SbAl3N4 (Cm) was studied in PET-OMat-S (machine-learned potential), where its E_form equals -0.67 eV/atom.
Within r2SCAN+rVV10, IrCo6Pt5 (Cmmm, No. 65) (remark: doubtful: it includes the strain energy of another functional's geometry) is found to have an E_form of -0.10 eV/atom.
Within optB88-vdW, Cu3SbTe4 (I-42m, No. 121) (remark: doubtful: it includes the strain energy of another functional's geometry) is found to have an E_form of -0.03 eV/atom.
Within GGA-PBEsol, HfSn2SiO8 (Pmmn, No. 59) is found to have an E_form of -2.36 eV/atom.
Within GGA-PBEsol, cubic perovskite CaNbO3 (Pm-3m) is found to have an E_form of -2.81 eV/atom.
FePt6Pd (Pmm2, No. 25) was studied in OFR2 (remark: doubtful: it includes the strain energy of another functional's geometry), where its E_form equals -0.04 eV/atom.
Within PET-OMat-S (machine-learned potential), Rh4Pt6NiRu (P-1, No. 2) is found to have an E_form of -0.01 eV/atom.
WCu6Ti5 (Cmmm, No. 65) was studied in HSE06, where its E_form equals 0.11 eV/atom.
In2Ga2SSe3 (Pm) was studied in PET-OMAD-S+D3(BJ) (machine-learned potential), where its E_form equals -0.50 eV/atom.
Within HSE06, Cs2Sc2Bi2S (I4/mmm, No. 139) (remark: doubtful: it includes the strain energy of another functional's geometry) is found to have an E_form of -1.10 eV/atom.
Within PBEsol+D3(BJ), Cd2Al2Se3Te2 (P-3m1, No. 164) (remark: doubtful: it includes the strain energy of another functional's geometry) is found to have an E_form of -0.43 eV/atom.
Within PET-OMAD-S (machine-learned potential), Al2Mo5 (C2/m, No. 12) is found to have an E_form of -0.11 eV/atom.